HSE06+SOC gives holes in Zr2TiPd4As4 in Pm a Seebeck coefficient α for a doping density of 1e+18/cm³ at 900 K of -2 μV K⁻¹, a Seebeck coefficient α for a doping density of 1e+19/cm³ at 900 K of -2 μV K⁻¹, a Seebeck coefficient α for a doping density of 1e+20/cm³ at 900 K of 1 μV K⁻¹ and a Seebeck coefficient α for a doping density of 1e+21/cm³ at 900 K of 28 μV K⁻¹.
r2SCAN+SOC predicts that free holes in HfCu2SeS2 in C2/m, #12 (remark: The undoped crystal's own electrons and holes change the coefficient by 10 μV/K or more up to 10¹⁹ per cm³ at 900 K, and the second set's often at heavier doping and lower temperature too. Those values hang on the gap, and on giving electrons and holes the same relaxation time. r2SCAN usually makes a gap too narrow. HSE06 gives these bands a gap of 1.48 eV) has a Seebeck coefficient α for a doping density of 1e+18/cm³ at 900 K of 229 μV K⁻¹, a Seebeck coefficient α for a doping density of 1e+19/cm³ at 900 K of 525 μV K⁻¹, a Seebeck coefficient α for a doping density of 1e+20/cm³ at 900 K of 345 μV K⁻¹ and a Seebeck coefficient α for a doping density of 1e+21/cm³ at 900 K of 175 μV K⁻¹.
r2SCAN+SOC predicts that free holes in monoclinic YLiO2 in P21/c, #14 has a Seebeck coefficient α for a doping density of 1e+18/cm³ at 900 K of 836 μV K⁻¹, a Seebeck coefficient α for a doping density of 1e+19/cm³ at 900 K of 638 μV K⁻¹, a Seebeck coefficient α for a doping density of 1e+20/cm³ at 900 K of 439 μV K⁻¹ and a Seebeck coefficient α for a doping density of 1e+21/cm³ at 900 K of 240 μV K⁻¹.
r2SCAN+SOC predicts that electron carriers in Al7GaO12 in R-3, #148 has a Seebeck coefficient α for a doping density of 1e+18/cm³ at 900 K of -527 μV K⁻¹, a Seebeck coefficient α for a doping density of 1e+19/cm³ at 900 K of -330 μV K⁻¹ and a Seebeck coefficient α for a doping density of 1e+20/cm³ at 900 K of -150 μV K⁻¹.
r2SCAN+SOC predicts that electron carriers in PtGeO4 in C2/m, #12 has a Seebeck coefficient α for a doping density of 1e+18/cm³ at 900 K of -672 μV K⁻¹, a Seebeck coefficient α for a doping density of 1e+19/cm³ at 900 K of -475 μV K⁻¹, a Seebeck coefficient α for a doping density of 1e+20/cm³ at 900 K of -287 μV K⁻¹ and a Seebeck coefficient α for a doping density of 1e+21/cm³ at 900 K of -154 μV K⁻¹.
HSE06+SOC gives free holes in wurtzite beryllium monoxide a Seebeck coefficient α for a doping density of 1e+18/cm³ at 900 K of 811 μV K⁻¹, a Seebeck coefficient α for a doping density of 1e+19/cm³ at 900 K of 613 μV K⁻¹, a Seebeck coefficient α for a doping density of 1e+20/cm³ at 900 K of 416 μV K⁻¹ and a Seebeck coefficient α for a doping density of 1e+21/cm³ at 900 K of 227 μV K⁻¹.
r2SCAN+SOC gives free holes in BOS in P1, #1 (remark: The undoped crystal's own electrons and holes change the coefficient by 10 μV/K or more up to 10¹⁸ per cm³ at 900 K, and the second set's often at heavier doping and lower temperature too. Those values hang on the gap, and on giving electrons and holes the same relaxation time. r2SCAN usually makes a gap too narrow. HSE06 gives these bands a gap of 2.17 eV) a Seebeck coefficient α for a doping density of 1e+18/cm³ at 900 K of 632 μV K⁻¹, a Seebeck coefficient α for a doping density of 1e+19/cm³ at 900 K of 446 μV K⁻¹, a Seebeck coefficient α for a doping density of 1e+20/cm³ at 900 K of 254 μV K⁻¹ and a Seebeck coefficient α for a doping density of 1e+21/cm³ at 900 K of 99 μV K⁻¹.
HSE06+SOC predicts that electron carriers in SnI2 (stannous iodide) in C2/m, #12 has a Seebeck coefficient α for a doping density of 1e+18/cm³ at 900 K of -613 μV K⁻¹, a Seebeck coefficient α for a doping density of 1e+19/cm³ at 900 K of -417 μV K⁻¹, a Seebeck coefficient α for a doping density of 1e+20/cm³ at 900 K of -236 μV K⁻¹ and a Seebeck coefficient α for a doping density of 1e+21/cm³ at 900 K of -80 μV K⁻¹.
HSE06+SOC gives holes in MgZrN2 in I41/amd a Seebeck coefficient α for a doping density of 1e+18/cm³ at 900 K of 693 μV K⁻¹, a Seebeck coefficient α for a doping density of 1e+19/cm³ at 900 K of 495 μV K⁻¹, a Seebeck coefficient α for a doping density of 1e+20/cm³ at 900 K of 302 μV K⁻¹ and a Seebeck coefficient α for a doping density of 1e+21/cm³ at 900 K of 141 μV K⁻¹.
HSE06+SOC predicts that electron carriers in Ga4Se3S in P63mc, #186 has a Seebeck coefficient α for a doping density of 1e+18/cm³ at 900 K of -668 μV K⁻¹, a Seebeck coefficient α for a doping density of 1e+19/cm³ at 900 K of -470 μV K⁻¹, a Seebeck coefficient α for a doping density of 1e+20/cm³ at 900 K of -277 μV K⁻¹ and a Seebeck coefficient α for a doping density of 1e+21/cm³ at 900 K of -116 μV K⁻¹.
r2SCAN+SOC gives free holes in MoCa3O6 in C2/m, #12 (remark: The holes are so heavy that they may hop rather than move in bands, which the calculation assumes) a Seebeck coefficient α for a doping density of 1e+18/cm³ at 900 K of 896 μV K⁻¹, a Seebeck coefficient α for a doping density of 1e+19/cm³ at 900 K of 698 μV K⁻¹, a Seebeck coefficient α for a doping density of 1e+20/cm³ at 900 K of 500 μV K⁻¹ and a Seebeck coefficient α for a doping density of 1e+21/cm³ at 900 K of 301 μV K⁻¹.
r2SCAN+SOC gives free holes in C2H10Ce2F10N2 in C2/c, #15 (remark: The holes are so heavy that they may hop rather than move in bands, which the calculation assumes) a Seebeck coefficient α for a doping density of 1e+18/cm³ at 900 K of 884 μV K⁻¹, a Seebeck coefficient α for a doping density of 1e+19/cm³ at 900 K of 686 μV K⁻¹, a Seebeck coefficient α for a doping density of 1e+20/cm³ at 900 K of 487 μV K⁻¹ and a Seebeck coefficient α for a doping density of 1e+21/cm³ at 900 K of 290 μV K⁻¹.